When a C atom (in C6H14NSi; bonded to 2 H and C, and to Si of the surface; C-C 1.54 Å, C-surface Si 1.89 Å) of reacted SiH3(NiPr2) (split into C6H14NSi (on N and Si), H (on Si) and 2 × H (on N)) on clean β-Si3N4(0001) surface (coverage 0.67 per nm²) is calculated with r²SCAN on r²SCAN+rVV10 geometries (remark: the surface is metastable, as it has a lower form; other products may be lower), the atoms-in-molecules (AIM) charge on C in the ground state is -0.72 e, the net Bader charge of the core-ionized carbon atom, core-hole charge included is -1.40 e and the change in adsorbate Bader electron population from the ground state to the core-hole state (overestimates electron transfer) is 0.25.
We ran r²SCAN+rVV10 on the etch step H2O2(g) → H2O (near the surface, with no covalent bond to it) + O (on a further C and a further H), with the surface's C-H parted (the first reaction of H2O2 near the C-C back bond of (*C)2(*CH)CH) on C(100)-(2×1):H diamond, singly H-terminated dimer atoms (1.01 nm² cell) (remark: its electronic state is in doubt) and found that its r‡(O-O), bond cleaved in the reaction is 2.05 Å and its lower bound on the barrier's imaginary frequency along the reaction coordinate at the transition state is 602 cm-1.
When a single indium adatom at an A-type step, with its square microfacet, on Re(0001) is calculated with transition-state theory on PBEsol with r²SCAN+rVV10's prefactor (remark: the same calculation in r2SCAN+rVV10 missed its lab check on barriers; only a scale, as the barrier is under 3 kT), the adatom jump rate per path on the terrace at 25 °C is 1e+11 s⁻¹, the adatom jump rate per path on the terrace at 100 °C is 1.7e+11 s⁻¹, the adatom jump rate per path on the terrace at 250 °C is 2.9e+11 s⁻¹ and the adatom jump rate per path on the terrace at 400 °C is 3.9e+11 s⁻¹.
We ran r²SCAN+rVV10 on the etch step (*GeH)(*Si)2Si(OH) + HF(g) + H2O(g) → (*Si)2SiF(OH) + *GeH2 + H2O(g) (HF breaking the Si-Ge dimer bond, with H2O as the proton's relay) on Si0.5Ge0.5(100) with coadsorbed OH (on every dimer Si) and H (on every dimer Ge) in an alternating-side pattern along the row (at the Si that starts bonded to O at 1.66, Si at 2.35, Si at 2.36 and Ge at 2.47 Å, whose 2.47 Å bond breaks, 1.22 nm² cell) (remark: one random arrangement of the alloy) and found that its ΔZPE‡ (relative to the adsorbed state) is 0.01 eV, its zero-point energy correction to the TS energy with respect to the isolated reactants is 0.18 eV, its E_coads(with ZPE) − E_coads(without ZPE) for both molecules before reaction is 0.18 eV and its vibrational zero-point energy of the separated products relative to that of the separated reactants is 0.03 eV.
We ran r²SCAN with a full core hole on an O atom (neighbours Zn at 1.94 Å (which has 4 O), Zn at 2.02 Å (4 O), Zn at 2.13 Å (3 O), In at 2.15 Å (5 O); 2.59 Å from the defect) at an O vacancy (charge 0; the missing O was bonded to 1 In and 3 Zn; nearest metals Zn at 1.5 Å, Zn at 1.6 Å, Zn at 1.6 Å, In at 2.4 Å and Zn at 3.6 Å) in amorphous InGaZnO_x (In/Ga/Zn molar ratio 1/1/4) (1 eV broadening, energy scale calibrated to ZnO's measured peak) (remark: not checked against measurements; a learned potential made the glass) and found that its oxygen K-edge photoabsorption cross section at peak 1 of 2 is 1.24 Mb and its O K-edge absorption cross section at the 2nd of 2 peaks is 0.48 Mb.
When a single titanium adatom at an A-type step, with its square microfacet, on Ag(111) is calculated with transition-state theory on r²SCAN+rVV10 (remark: this method missed its lab check on barriers; the adatom is metastable, as it's lower once it enters or rearranges the surface; the prefactor is assumed, and may be tenfold off), the step-down rate per path via exchange with a step-edge atom at 25 °C is 9.3e+08 s⁻¹, the step-down rate per path via exchange with a step-edge atom at 100 °C is 4.3e+09 s⁻¹, the step-down rate per path via exchange with a step-edge atom at 250 °C is 2.4e+10 s⁻¹ and the step-down rate per path via exchange with a step-edge atom at 400 °C is 6.3e+10 s⁻¹.
When Bi on Ga's site in zinc-blende GaAs (F-43m) (net spin 0 μB at charge +2 and 1 μB at charge +1) is calculated with HISS (remark: this method missed its lab check), the (1+/2+) CTL above the VBM is 0.50 eV and the (1+/2+) CTL below the CBM is 1.22 eV.
When the reaction Zr(N(CH3)2)* + H* → Zr* + HN(CH3)2* on Al-terminated D023-ZrAl3(110) is calculated with optB88-vdW//rev-vdW-DF2 (remark: this method puts whole depositions too far uphill), the ΔEr (each adsorbed species calculated separately) is 0.66 eV.
When Zn-Sn co-doped wurtzite GaN with 12.5% Zn and 12.5% Sn on the cation sites (stress-free, one quasi-random Ga36Zn6Sn6N48 cell, uniform polarization reversal through the layered hexagonal structure) is calculated with r²SCAN+rVV10 (remark: this method missed its lab check; real films switch at far lower fields), the intrinsic Ec from the steepest slope of the path (forward) is 32.5 MV/cm and the backward intrinsic coercive field (maximum-slope estimate from the switching path) is 32.3 MV/cm.
When a Zn atom (neighbours O at 2.03, 2.04, 2.18 and 2.44 Å; H at 1.63 Å; nearest metal Zn at 3.00 Å; 1.63 Å from the defect) at two interstitial H from a split H2 (charge 0; as one H on metal and a hydroxyl; the metals nearest to either H are Zn at 1.6 Å, Zn at 2.3 Å, Zn at 2.4 Å, Zn at 2.4 Å and Zn at 2.6 Å) in amorphous In-Zn oxide (In:Zn = 1:3) is calculated with HSE06 on r²SCAN geometries (remark: such values missed their lab check; a learned potential made the glass), the ⁶⁷Zn NQCC (C_Q) is -27.7 MHz and the asymmetry ηQ of the quadrupole coupling tensor is 0.82.
We ran HSE on Sb on Si's site in Si2N2O (Cmc21) (net spin 1 μB at charge -2 and 0 μB at charge -3, in a metastable form at charge -2) (remark: one charge is never the lowest (negative U); the same atoms are lower as another defect; such values missed their lab check) and found that its lattice relaxation energy in charge state -2, starting from the relaxed structure of charge state -3 is 1.25 eV, its mean number of phonons emitted (Huang–Rhys factor) on relaxing in charge state -2 from the charge -3 geometry is 32, its 1D effective phonon energy ħΩ, charge -2, -2/-3 CCD is 34 meV, its lattice relaxation energy in charge state -3, starting from the relaxed structure of charge state -2 is 1.28 eV, its mean number of phonons emitted (Huang–Rhys factor) on relaxing in charge state -3 from the charge -2 geometry is 37 and its 1D effective phonon energy ħΩ, charge -3, -2/-3 CCD is 30 meV.
When the band of the bend of OH bonded to Ga and In (the lower in wavenumber of 2 such; one mode per cell) at the reacting site after the step O-ZrCl3* + H2O → O-ZrCl2(OH)* + HCl (earlier: ZrCl4 binds at O-H and loses Cl as HCl) on amorphous InGaZnO4 surface carrying 6.9 × 10¹⁴ OH/cm² (1.2 nm² cell) is calculated with r²SCAN+rVV10 (remark: such values missed their lab check in r2SCAN+rVV10; one small patch, and a learned potential made the glass; other bonds also changed, which the equation doesn't show; the product may have lower forms), the harmonic vibrational frequency is 832 cm-1 and the harmonic vibrational frequency upon H-to-D isotopic substitution is 598 cm-1.
When an N atom (bonded to 2 C and Zr) of intact adsorbed Zr(NMe2)4 on bare C54-TiSi2(001) (coverage 0.64 per nm²) is calculated with RPBE ΔSCF on r²SCAN+rVV10 geometries (remark: not checked against measurements; the thin slab distorts; the surface is metastable, as it has a lower form; a bond of the surface opens; the hole is probably overscreened in this small cell; a charge-transfer final state, so the main line may lie higher), the N 1s binding energy plus the adsorbate-free surface's work function, minus the 1s binding energy of N bonded to 2 C and Zr in gas-phase Zr(NMe2)4 is -0.93 eV.
We ran PBE0-D3(BJ)/SMD//B3LYP-D4 with 12 explicit outer waters on the acid dissociation [Au(NO3)(H2O)3]²⁺ ⇌ [Au(NO3)(OH)(H2O)2]⁺ + H⁺ in water (ligand, in any protonation state: nitrate) (remark: the same calculation in ωB97M-V/SMD missed its lab check; the method's mean absolute error on like measurements is 2.2 log units) and found that its dissociation constant (pKa, 25 °C) is -2.5.
When one N2 molecule in Al3O3N with an amorphous structure (at one cell's lowest site, centred 2.53 Å from the nearest atom of the undisturbed glass, closest contact N to O 2.59 Å, at rest) is calculated with r²SCAN+rVV10 (remark: a learned potential made the glass; bonds of the glass change; for the intact gas, which may also react with the glass), the total Bader charge of the molecule is -0.10 e, the separation of the bonded atoms in the molecule is 1.114 Å, the maximum host-atom displacement is 0.78 Å, the ΔE_strain of the amorphous host is 0.46 eV and the residual strain energy after gas removal is 0.23 eV.
We ran r²SCAN on C on Si's site with added H near the interface of nitrided SiO2 on the polar faces of 4H-SiC (5.8 Å into the 4H-SiC from interface 1, the Si face, (0001), of 4H-SiC against nitrided SiO2) (remark: one site in one model; this method missed its lab check) and found that its d(C-H), q = 0 is 1.095 Å, its harmonic wavenumber of the C-H stretching vibration for charge state 0 is 2875 cm-1, its anharmonic C-H stretch wavenumber, charge state 0 is 2637 cm-1, its harmonic ν(C-D) at q = 0 is 2111 cm-1 and its anharmonic fundamental C–²H stretch wavenumber, charge state 0 is 1985 cm-1.